We ran r2SCAN+rVV10 on a Cl atom (bonded to Ta, and to Mo of the surface; one of 2 alike) of intact adsorbed TaCl5 on clean Mo(110) surface (coverage 0.89 × 10¹⁴ cm⁻²) (remark: at best metastable, as a reacted form is lower) and found that its bond length d(Cl-Ta) is 2.49 angstrom, its distance from adsorbate Cl to the bonded surface Mo atom is 2.46 angstrom and its perpendicular height above the outermost heavy atom of the adsorbate-free substrate is 2.6 angstrom.